crystal & symmetry & case & experiment & theory & remark & result \\
\hline
BaRhO6I & P312 & at 5 GPa & - & r2SCAN+rVV10 & - & harmonic mean of the directional hole effective masses 3.841 m0 \\
Y$_4$Ag$_4$Se$_3$STe$_4$ & #6 & applied [001]–[010] shear of +5.4% & - & GGA-PBEsol & - & harmonic mean of the directional hole effective masses 0.538 m0; strain energy per atom 4.268 meV per atom; shear stress 0.941 GPa \\
carbon dioxide & #136 & at 4 GPa & - & mBEEF & doubtful & harmonic mean of the directional hole effective masses 2.366 m0 \\
SrTa2O6 & P4/mmm & +2% biaxial strain in the (001) plane & - & TPSS & doubtful & harmonic mean of the directional hole effective masses 1.514 m0 \\
Mg$_2$SnSiN$_4$ & #121 & at 4.5 GPa & - & optB88-vdW & - & harmonic mean of the directional hole effective masses 1.402 m0 \\
C14H12N2O4 & P-1 & +1.6% biaxial strain in the (001) plane, other dimensions held & - & rVV10 & - & harmonic mean of the directional hole effective masses 3.713 m0; strain energy per atom 0.797 meV per atom; average of the two in-plane principal stresses (tension taken as positive) 0.833 GPa \\
Al4ZrHfO10 & Amm2 & - & - & DFT-LDA & - & harmonic mean of the directional hole effective masses 1.070 m0 \\
MgCdZnSe$_3$ & #186 & at 6 GPa & - & DFT-LDA & - & harmonic mean of the directional hole effective masses 0.348 m0 \\
Sn$_2$HgZnS$_4$ & #8 & - & - & DFT-LDA & - & harmonic mean of the directional hole effective masses 0.664 m0 \\
Pb$_3$CdS$_2$Se$_2$ & #160 & (11-20)-plane biaxial strain: -2.25% & - & r2SCAN+rVV10 & - & harmonic mean of the directional hole effective masses 0.315 m0 \\
In$_3$Al$_2$PSb$_4$ & #5 & (001)-plane biaxial strain: -3% & - & WC & - & harmonic mean of the directional hole effective masses 0.120 m0 \\
NaZnAsO4 & I-4 & - & - & HSEsol & doubtful & harmonic mean of the directional hole effective masses 3.074 m0 \\
KIn$_3$P$_2$Te$_2$ & #115 & - & - & GGA-PBEsol & doubtful: the gap is so narrow that the bands may be inverted & harmonic mean of the directional hole effective masses 0.872 m0 \\
rocksalt zinc(II) oxide & - & -1.5% [111] uniaxial strain, lateral dimensions fixed & unstrained ZnO (wurtzite, P63mc): hole mass 0.59 m_e (single value) & HSEsol & doubtful & harmonic mean of the directional hole effective masses 0.726 m0 \\
Ba2SnTe3 & C2/c & - & - & AM05 & doubtful & harmonic mean of the directional hole effective masses 1.302 m0 \\
ordered MgS$_{0.25}$Se$_{0.75}$ & #38 & (001)-plane biaxial strain: +2.4% & - & vdW-DF-cx & - & harmonic mean of the directional hole effective masses 0.594 m0 \\
H$_4$CoO$_2$F$_2$ & #12 & - & - & r2SCAN+SOC & doubtful & harmonic mean of the directional hole effective masses 6.777 m0 \\
Ag$_4$SiGeS$_6$ & #8 & at 8 GPa & - & GGA-PBEsol & - & harmonic mean of the directional hole effective masses 0.740 m0 \\
Cs$_3$K$_2$AgSb$_2$ & #166 & (10-10)-plane biaxial strain: -3.6% & - & r²SCAN & doubtful & harmonic mean of the directional hole effective masses 1.169 m0 \\
Ga4Al3N7 & R3m & - & - & r²SCAN & - & harmonic mean of the directional hole effective masses 0.763 m0 \\
ullmannite-type IrBiSe & - & -0.8% uniaxial strain parallel to [111] & - & GGA-PBEsol & - & harmonic mean of the directional hole effective masses 0.336 m0; strain energy per atom 0.705 meV per atom; longitudinal stress in uniaxial tension (+) or compression (−) -1.316 GPa \\
high quartz (silicon dioxide) & - & +1.6% uniaxial strain parallel to [0001] & - & DFT-LDA & doubtful & harmonic mean of the directional hole effective masses 2.460 m0 \\
Sc$_4$Ag$_4$Te$_7$Se & #160 & - & - & DFT-LDA & doubtful & harmonic mean of the directional hole effective masses 0.429 m0 \\
anticotunnite lithia & - & +1.5% [001] uniaxial strain, lateral dimensions fixed & - & HSE & doubtful & harmonic mean of the directional hole effective masses 1.450 m0 \\